DFT results

According to PBEsol, a (100)-oriented surface of Sc$_4$FeRh$_3$ [I4/mmm] (6.7 Å thick film) has a mean distance to the nearest neighbour of 2.668 Å, a distance between the film's outermost nuclei of 4.582 Å and a shortest distance between two atoms of 2.588 Å.
According to PBEsol, a (100) film of W2RuNi (about 8 Å thick ({110} on the underlying tetragonal axes), with Rh for the outermost Ni) has a mean distance to the nearest neighbour of 2.619 Å, a height between the outermost atoms of 5.746 Å and a distance from a replaced site to the nearest atom of the rest of the film of 2.678 Å.
At the r2SCAN level, a (11$\bar{2}$0)-oriented surface of SrZn$_2$In [R3m] (4.4 Å thick film) shows a mean distance to the nearest neighbour of 2.797 Å, a distance between the film's outermost nuclei of 2.613 Å and a shortest distance between two atoms of 2.493 Å.
At the r2SCAN level, a (100)-oriented surface of BaPd$_2$InAl [P4/nmm] (6.8 Å thick film) shows a mean distance to the nearest neighbour of 2.716 Å, a distance between the film's outermost nuclei of 4.771 Å and a shortest distance between two atoms of 2.434 Å.
According to HSE06, a (010)-oriented surface of Cd$_3$Se$_2$Te [Cc] (11.4 Å thick film) has a mean distance to the nearest neighbour of 2.640 Å, a distance between the film's outermost nuclei of 9.773 Å and a shortest distance between two atoms of 2.539 Å.
According to r2SCAN, a (0001)-oriented surface of Mg$_4$Cu$_2$Zn [R$\bar{3}$m] (7.0 Å thick film) has a mean distance to the nearest neighbour of 2.694 Å, a distance between the film's outermost nuclei of 5.494 Å and a shortest distance between two atoms of 2.653 Å.
According to r2SCAN, a (110)-oriented surface of ZrAg$_5$ [P4/mmm] (4.1 Å thick film) has a mean distance to the nearest neighbour of 2.850 Å, a distance between the film's outermost nuclei of 2.146 Å and a shortest distance between two atoms of 2.823 Å.
According to r²SCAN+D3(BJ), a sheet of WReSSe3 [Pmn21] (2 layers) has a mean distance to the nearest neighbour of 2.459 Å, a height between the outermost atoms of 9.875 Å and a mean spacing of the layers of 6.499 Å.
At the r2SCAN level, a (11$\bar{2}$0)-oriented surface of LaYSeS [R3m] (12.1 Å thick film) shows a mean distance to the nearest neighbour of 2.769 Å, a distance between the film's outermost nuclei of 10.46 Å and a shortest distance between two atoms of 2.599 Å.
According to r2SCAN, the (100) surface of Ti8Si [I4/mmm] (12.9 Å film) has a mean distance to the nearest neighbour of 2.702 Å, a distance between the film's outermost nuclei of 11.41 Å and a shortest distance between two atoms of 2.315 Å.
At the r2SCAN level, a (110)-oriented surface of SrAg$_3$Ga$_2$ [C2/m] (12.4 Å thick film) shows a mean distance to the nearest neighbour of 2.690 Å, a distance between the film's outermost nuclei of 11.80 Å and a shortest distance between two atoms of 2.449 Å.
According to r2SCAN, a (11$\bar{2}$0)-oriented surface of PtNi$_2$Cu$_3$ [P$\bar{6}$m2] (7.7 Å thick film) has a mean distance to the nearest neighbour of 2.423 Å, a distance between the film's outermost nuclei of 6.833 Å and a shortest distance between two atoms of 2.298 Å.